Simulation summary

w-aluminium nitride, (10-10)-oriented surface, 8.1 Å slab by LAK -> calculated energy gap 3.01 eV [observed: bulk AlN (hexagonal, P63mc): band gap = 6.0 eV]